First-principles data

Calculations on Cd<sub>2</sub>Mg<sub>4</sub>YLa (P4/mmm, tetragonal) with r²SCAN yield a mean atomic volume of 24.0 Å³ per atom. With r2SCAN+SOC, we obtain for La5ZnPb3 (P63/mcm) a mean atomic volume of 32.2 Å³ per atom. Calculations on Cs2Ga2As2O (C2/m) with PBEsol yield a mean atomic volume of 25.9 Å³ per atom. Calculations on Sc5As4S (I4/m) with r²SCAN yield a mean atomic volume of 20.0 Å³ per atom. With r2SCAN+D3(BJ), we obtain for SSb2SeTe (Pm) a mean atomic volume of 28.2 Å³ per atom. With PBEsol, we obtain for Bi<sub>2</sub>Hg<sub>4</sub>KAs (P4/mmm, tetragonal) a mean atomic volume of 29.4 Å³ per atom. With HSE06, we obtain for La<sub>8</sub>Sb<sub>3</sub>As<sub>2</sub>S<sub>3</sub> (C2/m, monoclinic) a mean atomic volume of 30.0 Å³ per atom. Calculations on InAuNi<sub>2</sub> (I-4m2, tetragonal) with PBEsol yield a mean atomic volume of 14.2 Å³ per atom.